Task: estimate the transition-state theory on PBEsol result for an isolated Au adatom at the B-type step (triangular microfacet) on Pd(111) (remark: the same calculation in r2SCAN+rVV10 missed its lab check on barriers; the program warned about an electronic state; only a scale, as the barrier is under 3 kT).
Answer: rate per path of hopping on the terrace (250 °C) 8.4e+10 s⁻¹ and rate per path of hopping on the terrace (400 °C) 1.5e+11 s⁻¹